Calculated properties

SiGe (space group P21), 2 + 2 superlattice | HSEsol | 50th-percentile optical transition energy: 3.174 eV
AuCuAgS2 (space group Pmmn), 2 + 2 superlattice | r²SCAN | formation energy: -0.14 eV atom⁻¹
Ca2AgO3 (space group #12) | RPA@r2SCAN | formation energy: -2.15 eV atom⁻¹
BaPtGaSnGe (space group #38), m/n superlattice, m = 2, n = 2 | HSE06 | cell volume per atom: 23.4 Å³ per atom
TaTiCo2 (space group #123), m/n superlattice, m = 1, n = 1 | MS-PBEl | magnetic moment per atom: 0.71 Bohr magnetons per atom
MgPd3Cu2 (space group #164) | LDA | mean density of states in a window of roughly ±0.4 eV centred on EF: 0.254 states/eV per atom
ordered KBr0.5Cl0.5 (space group #123), m/n superlattice, m = 1, n = 1 | QSGW | computed band gap: 8.46 eV
TaCo4Cu (space group #216) | MACE-MPA-0 (machine-learned potential) | G_VRH: 86.91 GPa | VRH Young's modulus: 230.8 GPa | c11: 323.0 GPa | c12: 173.5 GPa | c44: 96.12 GPa | largest normal-mode wavenumber at the simulation cell's Brillouin-zone center: 349.7 1/cm
Ti4Fe3Ir (space group #123) | BEEF-vdW | magnetic moment per atom: 0.08 Bohr magnetons per atom
Zr2PdAuGa2 (space group #164), m/n superlattice, m = 2, n = 2 | PET-OMAD-S (machine-learned potential) | G_VRH: 49.13 GPa | VRH Young's modulus: 130.2 GPa | isotropic Poisson ratio (VRH): 0.325 | polycrystalline P-wave velocity: 4.345 km s⁻¹ | shear sound speed (polycrystalline): 2.214 km s⁻¹ | θD^el: 285.8 K
ordered Mg0.75Zn0.25S (space group #215) | HSE06 | cell volume per atom: 21.9 Å³ per atom
GaP (space group #136) | PBEsol | CBM effective mass: 0.26 m_0; vs measured: GaP (zincblende, F-43m): electron mass 0.35 m_e (X minimum)
Ti (space group #229) | LDA | mean density of states in a window of roughly ±0.4 eV centred on EF: 2.056 states/eV per atom
Cs2AuCuSe2 (space group #12) | r²SCAN | CBM effective mass: 0.40 m_0
Rh2PtTi4 (space group #166) | LDA (remark: doubtful: it includes the strain energy of another functional's geometry) | formation energy: -0.59 eV atom⁻¹
TaMoIr4Co2 (space group #6), m/n superlattice, m = 1, n = 1 | r²SCAN | cell volume per atom: 13.8 Å³ per atom
Sr6Sn2O (space group #164) | PBEsol | formation energy: -1.02 eV atom⁻¹
ordered Ba0.5Sr0.5InSnH (space group #7), m/n superlattice, m = 2, n = 2 | HSE06 | mean interatomic distance between strontium and its 3 nearest neighbouring atoms: 2.711 Å | mean interatomic distance between barium and its 3 nearest neighbouring atoms: 2.791 Å
WIr2Ga (space group P4/mmm) | LAK | mean density of states in a window of roughly ±0.4 eV centred on EF: 0.326 states/eV per atom
Li2GeSe3 (space group Cc) | PET-OMAD-S (machine-learned potential) | G_VRH: 10.08 GPa | VRH Young's modulus: 27.05 GPa | largest normal-mode wavenumber at the simulation cell's Brillouin-zone center: 381.4 1/cm | isotropic Poisson ratio (VRH): 0.342 | polycrystalline P-wave velocity: 3.295 km s⁻¹ | shear sound speed (polycrystalline): 1.617 km s⁻¹
Sr2AgMg (space group #11) | AM05 | mean density of states in a window of roughly ±0.4 eV centred on EF: 0.799 states/eV per atom
TaNbN2 (space group Pmma), 1 + 1 superlattice | r2SCAN+rVV10 | mean density of states in a window of roughly ±0.4 eV centred on EF: 0.175 states/eV per atom
Au2Zn3Cu3 (space group #59), m/n superlattice, m = 2, n = 2 | PET-OMat-S (machine-learned potential) | B0: 116 GPa
ordered V2CSn0.5Ge0.5 (space group #164), m/n superlattice, m = 2, n = 2 | r²SCAN | crystal density: 6.920 g/cm³ | nearest-neighbor distance averaged over all atoms: 2.212 Å | unit-cell edge length a: 3.053 Å | c-axis lattice parameter: 24.91 Å | mean interatomic distance between tin and its 12 nearest neighbouring atoms: 2.956 Å | mean interatomic distance between germanium and its 12 nearest neighbouring atoms: 2.830 Å